Simulation summary

intermetallic Nb₈Ti (space group #139) | r²SCAN | lattice constant a: 9.884 Å | lattice constant c: 3.298 Å | density: 8.156 g/cm³ | mean distance to the nearest neighbour: 2.841 Å | shortest distance from Ti to its first shell of neighbours: 2.862 Å | longest distance from Ti to its first shell of neighbours: 2.862 Å
ordered Ta₀.₅Nb₀.₅Cr₂Mo (space group #115) | GGA-PBEsol | volume: 14 Å³/atom
titanium nickel germanide TiNi₆Ge₆ (space group #191) | GGA-PBEsol | net moment: 0.1 μB/atom
ordered In₀.₆₂₅Ga₀.₃₇₅Bi (space group #12) | r²SCAN | volume: 29 Å³/atom
Fe3Co3Pt4 (space group P3m1) | r²SCAN+rVV10 | density of states within about 0.2 eV of the Fermi level: 0.786 states/eV per atom | spin polarisation near the Fermi level: -48.31 % | largest spin moment on one atom: 3.125 μB
CrPtGa (space group P3m1) | HSE (remark: doubtful: the cell is unstable against strain in DFT) | elastic constant C44: 34.76 GPa | Poisson's ratio (Hill average): 0.365 | longitudinal speed of sound in a polycrystal: 4.134 km/s | transverse speed of sound in a polycrystal: 1.905 km/s | elastic Debye temperature: 258.2 K
Ta2VMn3 (space group P63/mmc) | MACE-MPA-0 (machine-learned potential) (remark: without LO-TO splitting) | top optical phonon: 275 cm-1
IrO3 (space group R-3c), +2% biaxial strain in the (11-20) plane | r²SCAN | lattice constant a: 4.889 Å | lattice constant c: 13.04 Å | density: 8.995 g/cm³ | mean distance to the nearest neighbour: 1.920 Å | shortest distance from O to its first shell of neighbours: 1.916 Å | longest distance from O to its first shell of neighbours: 1.931 Å
half-Heusler titanium nickel tin | GGA-PBEsol | calculated band gap: 0.4 eV
MoNbSiC₃ (space group #156), P3m1 order with 43% unlike pairs | r²SCAN | lattice constant a: 3.220 Å | lattice constant c: 16.65 Å | density: 5.619 g/cm³ | mean distance to the nearest neighbour: 1.964 Å
CoNiAl2 (space group Fm-3m) | HSE | bulk modulus: 152 GPa
ordered Li₂Sn₀.₅Si₀.₅S₃ (space group #1), +3% uniaxial strain along [100] | GGA-PBEsol | median energy of the optical transitions: 6.184 eV | energy relative to the unstrained cell: 2.374 meV/atom | uniaxial stress, positive in tension: 1.329 GPa
intermetallic Y₂ScZn₆Al₆ (space group #69), -2.4% uniaxial strain along [001] | DFT-LDA | density of states within about 0.4 eV of the Fermi level: 0.280 states/eV per atom
intermetallic RhPt₈ (space group #139), -0.75% uniaxial strain along [001] | HSE | volume: 15 Å³/atom
Al₈Ni₂Pt₃AgIr₂ (space group #38) | HSE | calculated band gap: 0.0 eV
AlB₅N₆ (space group #156), -2.4% biaxial strain in the (10-10) plane | GFN1-xTB (tight binding) | calculated smallest direct gap: 1.312 eV
lead cadmium selenide Pb₃CdSe₄ (space group #38) | GW (G₀W₀@HSE06) | calculated smallest direct gap: 1.222 eV | median energy of the optical transitions: 3.422 eV
ordered Cs₂Rb₀.₅K₀.₅As (space group #187) | DFT-LDA | energy of formation: -0.5 eV/atom
hafnium tantalum titanium oxide HfTaTi₂O₈ (space group #12), on the lattice of HfTaNb2O8 | r²SCAN | net moment: 0.1 μB/atom
magnesium silver cadmium telluride MgAgCd₂Te₄ (space group #40), on the lattice of MgAgZn2Te4 | r²SCAN | mean distance to the nearest neighbour: 2.689 Å | mean distance from the Cd site to its 4 nearest neighbours: 2.736 Å
PdAgCu3 (space group C2/c) | GGA-PBEsol | volume: 13 Å³/atom
wurtzite lithium bromide (space group #186), at 3 GPa | optB88-vdW | hole mass (harmonic mean over directions): 0.979 m_e
barium uranium copper sulfide Ba₂UCuS₆ (space group #225) | GGA-PBEsol | density: 5.512 g/cm³ | mean distance to the nearest neighbour: 2.601 Å | lattice constant a: 9.748 Å | mean distance from the Cu site to its 6 nearest neighbours: 2.375 Å
Cu3PS4 (space group I-42m) | PET-OMat-S (machine-learned potential) | lowest optical phonon at the zone centre (negative if imaginary): 75.38 cm⁻¹
B5PAs2Sb2 (space group I-4m2) | vdW-DF | volume: 16 Å³/atom
double perovskite strontium yttrium tantalate | r²SCAN | mean electron mass: 0.78 m_e
LaBaS₂Br (space group #129) | PET-MAD-S 1.6 (machine-learned potential) (remark: without LO-TO splitting) | top optical phonon: 333 cm-1
intermetallic Ti₂FePd₉ (space group #123), +1.5% shear strain between [001] and [100] | CHGNet 0.3.0 (machine-learned potential) | energy relative to the unstrained cell: 0.498 meV/atom | shear stress: 0.704 GPa
C₂H₆Hg (space group #14), at 0.5 GPa | rVV10 | mean electron mass: 0.87 m_e
intermetallic Zr₂TiBi (space group #63) | r²SCAN-L | density of states within about 0.2 eV of the Fermi level: 1.098 states/eV per atom
NaLuTe2 (space group R-3m) | HSE | calculated smallest direct gap: 3.251 eV
ordered Cs₀.₅Na₀.₅IO₃ (space group #6) | MACE-MPA-0+D3(BJ) (machine-learned potential) | bulk modulus: 17 GPa